crystal; space group; method; bulk modulus B [GPa]
ScTi2GeN2; P63mc; DFT-r2SCAN; 179
orthorhombic Mn2C; Pnnm; DFT-r2SCAN; 141